Calculated properties

At the r2SCAN-L level, substitutional lead on the silicon site (Pb_{Si}) in LaRh6Si3Sb [P-6m2] (1 of 9 replaced) shows a density of states within about 0.4 eV of the Fermi level of 0.434 states/eV per atom.
According to r2SCAN meta-GGA, PtAg3 [Pm-3m] has a density of states within about 0.4 eV of the Fermi level of 0.297 states/eV per atom.
According to SCAN+rVV10, substitutional phosphorus on the sulfur site (P_{S}) (site 1 of 3) in MoReS3Te [Pm] (16.7% P-doped) has a density of states within about 0.4 eV of the Fermi level of 0.392 states/eV per atom.
According to TM, a neutral vacant zirconium site (Va_{Zr}) (site 2 of 5) in HfZr5NbN7 [R3m] (cell size N_atoms = 42) has a density of states within about 0.4 eV of the Fermi level of 0.308 states/eV per atom.
At the DFT (PBEsol) level, La2Ir4AsP3 [P-4m2] shows a density of states within about 0.4 eV of the Fermi level of 0.456 states/eV per atom.
At the AM05 level, Zr6RhAs2 [P31m] shows a density of states within about 0.4 eV of the Fermi level of 0.830 states/eV per atom.
According to HSE06 hybrid DFT, Co2AgS4 [I4_1/amd] has a density of states within about 0.4 eV of the Fermi level of 0.340 states/eV per atom.
At the r2SCAN+SOC level, substitutional bismuth on the antimony site (Bi_{Sb}) in Hf6IrSb2 [P31m] (1 of 6 replaced) shows a density of states within about 0.4 eV of the Fermi level of 0.574 states/eV per atom.
According to HSE06 hybrid DFT, a neutral carbon interstitial (C_{i}) in Ti2Ta5 [I4/mmm] (cell size N_atoms = 35) has a density of states within about 0.4 eV of the Fermi level of 1.045 states/eV per atom.
According to MS0, CaMgLa2 [P4mm] has a density of states within about 0.4 eV of the Fermi level of 1.139 states/eV per atom.
According to v2-sregTM, ZrCr3Mo3P4 [P-6m2] has a density of states within about 0.4 eV of the Fermi level of 0.805 states/eV per atom, a spin polarisation near the Fermi level of 30.95 % and a largest spin moment on one atom of 1.223 μB.
At the rev-vdW-DF2 level, AuInSb [F-43m] shows a density of states within about 0.4 eV of the Fermi level of 0.538 states/eV per atom.
At the AM05 level, substitutional antimony on the germanium site (Sb_{Ge}) (next to 2 Ge and 2 Sn) in SnGe [P-4m2] (1 of 16 replaced) shows a density of states within about 0.4 eV of the Fermi level of 0.159 states/eV per atom.
At the HSE06 hybrid DFT level, a neutral Ti vacancy in TiW2 [I4/mmm] (27-atom cell) shows a density of states within about 0.4 eV of the Fermi level of 0.741 states/eV per atom.
According to r2SCAN+SOC, substitutional silicon on the germanium site (Si_{Ge}) in YPt2Ge [Pnma] (1 of 8 replaced) has a density of states within about 0.4 eV of the Fermi level of 0.336 states/eV per atom.
At the r2SCAN meta-GGA level, a neutral vacant palladium site (Va_{Pd}) in MgPd2Zn [I4/mmm] (cell size N_atoms = 32) shows a density of states within about 0.4 eV of the Fermi level of 0.268 states/eV per atom.
In experiments on FePd3 (Pm-3m), the ordered moment is 3 μB (for Fe, atomically ordered, neutron diffraction). At the r2SCAN+rVV10 level, FePd3 [P6_3/mmc] shows a density of states within about 0.4 eV of the Fermi level of 0.649 states/eV per atom, a spin polarisation near the Fermi level of -39.69 % and a largest spin moment on one atom of 3.572 μB.
According to HSE06 hybrid DFT, substitutional titanium on the iridium site (Ti_{Ir}) in Cu3Au-type VIr3 (1 of 24 replaced) has a density of states within about 0.4 eV of the Fermi level of 0.395 states/eV per atom.
At the r2SCAN meta-GGA level, Ca3Ag2Zn7 [R-3m] shows a density of states within about 0.4 eV of the Fermi level of 0.441 states/eV per atom.
At the HSE03 level, a neutral Nb interstitial in NbWIrO9 [P3] (36-atom cell) shows a density of states within about 0.4 eV of the Fermi level of 0.236 states/eV per atom.
According to HSE03, Ca2Rh3P [R-3m] has a density of states within about 0.4 eV of the Fermi level of 0.383 states/eV per atom.
According to r2SCAN meta-GGA, MnPt4Ni5 [P4/m] has a density of states within about 0.4 eV of the Fermi level of 0.890 states/eV per atom, a spin polarisation near the Fermi level of -48.08 % and a largest spin moment on one atom of 3.744 μB.
At the r2SCAN meta-GGA level, ZrNiSi [P4/nmm] shows a density of states within about 0.4 eV of the Fermi level of 0.611 states/eV per atom.
At the rMS-RPBEl level, a neutral gold antisite on the ruthenium site (Au_{Ru}) in ZrRuAu2 [P4/mmm] (cell size N_atoms = 32) (remark: doubtful) shows a density of states within about 0.4 eV of the Fermi level of 0.532 states/eV per atom.
At the HSE06 hybrid DFT level, YAu3Ga2 [P-1] shows a density of states within about 0.4 eV of the Fermi level of 0.285 states/eV per atom.
At the LAK level, MnIr3Al2 [P4/mmm] shows a density of states within about 0.4 eV of the Fermi level of 0.277 states/eV per atom and a largest spin moment on one atom of 3.963 μB.
According to r2SCAN+SOC, a neutral vacant phosphorus site (Va_{P}) in Y8GaP3Se4 [R-3m] (cell size N_atoms = 32) has a density of states within about 0.4 eV of the Fermi level of 0.328 states/eV per atom.
At the HSE06 hybrid DFT level, Ba2In5Ga3 [C222] shows a density of states within about 0.4 eV of the Fermi level of 0.239 states/eV per atom.
At the DFT (PBEsol) level, substitutional silver on the platinum site (Ag_{Pt}) (next to 4 Mg and 8 Pt) in MgPt3 [Cmmm] (2.78% Ag-doped) shows a density of states within about 0.4 eV of the Fermi level of 0.629 states/eV per atom.
At the r2SCAN-L level, a neutral platinum antisite on the antimony site (Pt_{Sb}) in SrPt5Sb [P-1] (cell size N_atoms = 42) shows a density of states within about 0.4 eV of the Fermi level of 0.741 states/eV per atom.
At the HSE06 hybrid DFT level, RuPdAs [F-43m] shows a density of states within about 0.4 eV of the Fermi level of 0.413 states/eV per atom, a shear modulus (Hill average) of 76.44 GPa, a Young's modulus (Hill average) of 203.9 GPa, an elastic constant C11 of 358.1 GPa, an elastic constant C12 of 127.5 GPa and an elastic constant C44 of 57.72 GPa.
At the HSE06 hybrid DFT level, Ag4Au5Cu [P2/m] shows a density of states within about 0.4 eV of the Fermi level of 0.211 states/eV per atom.